Q: What does r²SCAN+rVV10 give for the etch step H2O2(g) → H2O (near the surface, with no covalent bond to it) + O (on the site's own Si and its neighbour Ge), with the surface's Si-Ge (the named bond) parted (the first reaction of H2O2 near the Si-Ge dimer bond of (*Ge)2(*GeH)SiH; Ge in place of three of the site's Si neighbours) on Si(100)-(2×1), with one H on each dimer atom (1.18 nm² cell) (remark: not checked against measurements)?
A: The adsorption energy before reaction (negative if bound) is -0.25 eV and the energy of the product relative to the separated reactants is -4.73 eV.

Task: estimate the r²SCAN+rVV10 result for the reaction O-SiH(NMe2)2* + H2O → O-SiH(NMe2)(OH)* + HNMe2 (co-reactant's ligand exchange; following O-H* + SiH(NMe2)3 → O-SiH(NMe2)2* + HNMe2; the grafted Si is bonded to one O of the surface) on α-cristobalite SiO2(101) with 4.9 single silanols per nm² (1.63 nm² cell) (remark: not checked against measurements).
Answer: adsorption energy before reaction (negative if bound) -0.80 eV and energy change from the separated reactants to the separated products, at the energetically preferred site found -0.52 eV

Task: estimate the ωB97M-V//r²SCAN+rVV10 result for the reaction O-H* + SiMe3(NC4H8) → O-SiMe3* + pyrrolidine (first ligand exchange) on hydroxylated monoclinic HfO2(-111), with 2.3 terminal OH and 2.3 bridging OH per nm² (1.31 nm² cell) (remark: not checked against measurements).
Answer: adsorption energy before reaction (negative if bound) -1.50 eV, overall reaction energy, from separated reactants to separated products -1.06 eV, pre-desorption reaction energy, from separated reactants to adsorbed products -1.69 eV and product desorption energy 0.64 eV

Task: estimate the HSE06-D3(BJ)//r²SCAN+rVV10 with a ωB97M-V cluster correction result for the reaction N-H* + SiH2Cl2 → N-SiHCl2* + H2 (first ligand exchange) on (0001) surface of β-Si₃N₄ covered with NH₂ (6.0 nm⁻²) and NH (6.0 nm⁻²) (1.50 nm² supercell) (remark: not checked against measurements).
Answer: reactant adsorption energy (negative if bound) -0.64 eV

Q: What does rev-vdW-DF2//r²SCAN+rVV10 give for the reaction Si2H6(g) → Si2H5* + H* (dissociative adsorption) at the two atoms of one dimer (bare Ge and bare Ge) on clean Si(001)-(2×1) with its surface layer replaced by Ge (2.36 nm² surface cell) (remark: not checked against measurements)?
A: The adsorption energy before reaction (negative if bound) is -0.52 eV and the E(product) − E(separated reactants) is -1.51 eV.

Task: estimate the ωB97M-V//r²SCAN+rVV10 result for the reaction B(CH3)3(g) → B(CH3)2* + CH3* (dissociative adsorption; B(CH3)2 goes to the C atom and CH3 to the Si atom) at an atom of a step's edge and a top atom bonded to it (bare Si and bare C) on otherwise H-covered 4H-SiC(000-1) with bilayer steps (2.62 nm² cell) (remark: not checked against measurements).
Answer: adsorption energy before reaction (negative if bound) -1.07 eV and E(product) − E(separated reactants) -3.07 eV

Task: estimate the ωB97M-V//r²SCAN+rVV10 result for the ligand transfer F* + AlCl(CH3)2 → Cl* + AlF(CH3)2, which hands Cl to a top In atom (originally bonded to 6 F) on InF₃ (01-12) surface (1.17 nm² surface cell) (remark: not checked against measurements).
Answer: adsorption energy before reaction (negative if bound) -2.10 eV and net reaction energy including product desorption, relative to the separated reactants, for the lowest-energy surface form found -0.55 eV

Task: estimate the HSE06-D3(BJ)//r²SCAN+rVV10 result for the reaction Ge2H6(g) → Ge2H5* + H* (dissociative adsorption) at the two atoms of one dimer (bare Ge and bare Ge) on bare germanium (001) wafer surface, 2×1 reconstructed (2.56 nm² surface cell) (remark: not checked against measurements).
Answer: adsorption energy before reaction (negative if bound) -0.79 eV and E(product) − E(separated reactants) -2.13 eV

Q: What does RPBE//r²SCAN+rVV10 give for the reaction InCH3(g) + H* → InH(CH3)* (insertion in a surface bond) at a surface Ga atom on H-covered GaN(0001) (H on three top atoms in four, 1.05 nm² cell) (remark: not checked against measurements)?
A: The adsorption energy before reaction (negative if bound) is -1.39 eV.

Q: What does HSE06-D3(BJ)//r²SCAN+rVV10 give for the ligand transfer O* + SOCl2 → O-SOCl* + Cl*, which hands Cl to a top Mo atom (originally bonded to 6 O) on clean (010)-oriented α-MoO₃ slab (1.29 nm² surface cell) (remark: not checked against measurements; the slab may be too thin)?
A: The adsorption energy before reaction (negative if bound) is -0.32 eV and the energy of the product relative to the separated reactants is 1.43 eV.

Q: What does RPBE//r²SCAN+rVV10 give for the reaction C-H* + MoO2Cl2 → C-MoO2Cl* + HCl (ligand exchange on a hydrogen-ended surface) on diamond(111), with one H on each top C atom (0.88 nm² surface cell) (remark: not checked against measurements)?
A: The adsorption energy before reaction (negative if bound) is 0.09 eV, the overall reaction energy, from separated reactants to separated products is 2.39 eV, the pre-desorption reaction energy, from separated reactants to adsorbed products is 2.39 eV and the product desorption energy is 0.00 eV.

Task: estimate the r²SCAN+rVV10 result for the reaction SiH2Cl2(g) → SiH2Cl* + Cl* (dissociative adsorption) at the two atoms of one dimer (bare Si and bare Si) on otherwise H-covered Si0.25Ge0.75(001)-2×1 (2.51 nm² cell) (remark: not checked against measurements; one random arrangement of the alloy).
Answer: adsorption energy before reaction (negative if bound) -0.41 eV and E(product) − E(separated reactants) -2.37 eV

Task: estimate the r²SCAN+rVV10 result for the ligand transfer F* + Hacac → acac* + HF, which hands acac to a top Ga atom (originally bonded to 5 F) on GaF₃(01-12) at its fivefold site (2.01 nm² surface cell) (remark: not checked against measurements).
Answer: adsorption energy before reaction (negative if bound) -2.27 eV, net reaction energy including product desorption, relative to the separated reactants -1.12 eV and net reaction energy including product desorption, relative to the separated reactants, for the lowest-energy surface form found -1.24 eV

Task: estimate the ωB97M-V//r²SCAN+rVV10 result for the reaction O-H* + MoF6 → O-MoF5* + HF (first ligand exchange) on α-Al₂O₃(0001), hydroxylated, 15.3 bridging OH groups/nm² (1.37 nm² surface cell) (remark: not checked against measurements).
Answer: adsorption energy before reaction (negative if bound) -0.67 eV, overall reaction energy, from separated reactants to separated products -0.79 eV, pre-desorption reaction energy, from separated reactants to adsorbed products -1.40 eV and product desorption energy 0.61 eV